[harmonic transition-state theory on rev-vdW-DF2] cyclo[CH₂CH₂CH₂CH₂CH]* → cyclo[CH₂CH₂CH₂CHCH]* + H* on Ru(10-11) (remark: this method missed its lab check on barriers): log10 of the forward rate coefficient in s⁻¹ at 200 °C = 12.8, log10 of the forward rate coefficient in s⁻¹ at 300 °C = 12.9, log10 of the forward rate coefficient in s⁻¹ at 400 °C = 12.9, log10 k_b (s⁻¹ per site, unit coverages) at 300 °C = 6.6
[HSE06 on r²SCAN geometries] amorphous form of InGaZnO₄, Ga atom (bonded to 4 O; 2.93 Å from the defect) at interstitial H (charge -1; as a hydroxyl; nearest metals Ga at 2.4 Å, Ga at 2.5 Å, Ga at 2.7 Å, In at 2.8 Å and Ga at 2.9 Å) (remark: such values missed their lab check; a learned potential made the glass; it may ionize in a larger cell; metals trap two of the electrons, and in HSE06 such forms are almost never as stable as charge +1): C_Q(⁷¹Ga) = 14.6 MHz
[optB88-vdW//rev-vdW-DF2] *Si₂H₆ + *Br → *SiH₃SiH₂ + *HBr on Mo(111) (remark: not checked against measurements): ΔE_rxn (species adsorbed separately) = 1.05 eV
[optB88-vdW//r²SCAN+rVV10] methylated amorphous SiO₂ with 2.8 × 10¹⁴ Si-CH₃/cm² and 1.4 × 10¹⁴ OH/cm² (SiOCH model), bis(2,4-dimethylpentadienyl)ruthenium adsorbed on a full inhibitor layer of acetic acid (bound by AcOH + OH* → C2H3O2* + H2O; 0.7 per nm²), 1.45 nm² cell (remark: not checked against measurements; one patch of a glass that a learned potential made; the slab may have a lower form): molecular ΔE_ads (negative for binding) = -0.84 eV
[rev-vdW-DF2] H-terminated Si(001)-(2×1), band of the rock of SiH2 bonded to two Si (the higher in wavenumber of 2 such; one mode per cell) at the reacting site before the step H* + H* → H2(g) (with both atoms from the first of two neighbouring top atoms that aren't dimerised (SiH-H and SiH-H); each site atom also has an outer H), 2.4 nm² cell (remark: less sure, as it couples to atoms that were held): band position (harmonic approximation) = 413 cm-1
[PBEsol ΔSCF on r²SCAN+rVV10 geometries] hydroxylated monoclinic HfO2(-111), with 2.3 terminal OH and 2.3 bridging OH per nm², N atom (in C6H18N3Zr; bonded to 2 C and Zr, and to Hf of the surface; one of 2 alike) of reacted Zr(NMe2)4 (split into C6H18N3Zr (on Hf and O) and C2H7N (with H from the slab, with no bond to the surface)), coverage 0.76 per nm² (remark: not checked against measurements; other products may be lower): N 1s BE shift vs. N bonded to 2 C and Zr in TDMAZ vapor = 0.15 eV
[ωB97M-V//ωB97X-D3(BJ)] the gas-phase dissociation Ru(C6H6)(cod)⁺ → Ru(C6H6)⁺ + cod, cod: 1,5-cyclooctadiene (remark: not checked against measurements): dissociation energy at 0 K = 3.57 eV
[rev-vdW-DF2] phosphorus in-diffusion at Ir(111), 1.7 P atoms/nm², from its most stable site on the surface to that 2.15 to 4.3 Å deep (remark: not checked against measurements; the saddle leads to a state with a displaced host atom): effective barrier for the overall process, ZPE not included = 5.62 eV, ZPE-corrected barrier minus uncorrected barrier = 0 eV, pre-exponential factor at 300 °C = 3.8e+12 s⁻¹